In-Ga-Zn oxide (amorphous, 3:2:1 metal atomic ratio), O atom (bonded to 1 In and 2 Ga; 3.54 Å from the defect) at an O vacancy with one H 2.4 Å away (charge -1; as H on metal; the missing O was bonded to 1 In, 1 Ga and 2 Zn; the metals nearest to the vacant site are In at 1.7 Å, In at 1.9 Å, Ga at 2.5 Å, In at 2.5 Å and In at 3.4 Å) / r²SCAN (remark: such values missed their lab check; a learned potential made the glass; it may ionize in a larger cell; metals trap two of the electrons, and in HSE06 such forms are almost never as stable as charge +1) / ¹⁷O quadrupole coupling C_Q (eQV_zz/h): 5.50 MHz / asymmetry ηQ of the quadrupole coupling tensor: 0.40
amorphous In-Ga-Zn oxide (In:Ga:Zn = 3:1:1), O atom (bonded to 2 In and 1 Zn; 2.82 Å from the defect) at an O vacancy (charge +2; the missing O was bonded to 3 In; nearest metals In at 2.2 Å, In at 2.5 Å, In at 3.1 Å, Ga at 3.5 Å and In at 3.5 Å) / HSE06 on r2SCAN geometries (remark: such values missed their lab check; a learned potential made the glass) / ¹⁷O quadrupole coupling C_Q (eQV_zz/h): -6.15 MHz
amorphous indium zinc oxide with an atomic In:Zn ratio of 5:1, O atom (bonded to 3 In; to 4 In without the defect; 3.39 Å from the defect) at an O vacancy (charge +2; the missing O was bonded to 3 In and 1 Zn; nearest metals Zn at 1.3 Å, In at 2.3 Å, In at 2.4 Å, In at 2.9 Å and Zn at 3.2 Å) / HSE06 on r2SCAN geometries (remark: such values missed their lab check; a learned potential made the glass; includes a lasting rearrangement of the glass) / ¹⁷O quadrupole coupling C_Q (eQV_zz/h): 3.33 MHz
amorphous InGaZnO₄ generated with a cooling rate of 3 K/ps, O atom (bonded to 2 In and 2 Zn; 2.76 Å from the defect) at an O vacancy (charge 0; the missing O was bonded to 2 In and 2 Zn; nearest metals In at 1.9 Å, In at 1.9 Å, Zn at 2.2 Å, Zn at 2.3 Å and Ga at 3.4 Å) / r²SCAN (remark: such values missed their lab check; a learned potential made the glass) / ¹⁷O quadrupole coupling C_Q (eQV_zz/h): 2.77 MHz / asymmetry ηQ of the quadrupole coupling tensor: 0.52